| Compound | Space group | Functional | Mean distance from the Nb site to its 5 nearest neighbours [Å] |
|---|---|---|---|
| magnesium niobium nitride Mg2NbN3 | C2/c, No. 15 | r2SCAN meta-GGA | 2.043 |
| vanadium niobium oxide V2Nb2O7 | C2/m, No. 12 | r2SCAN meta-GGA | 1.956 |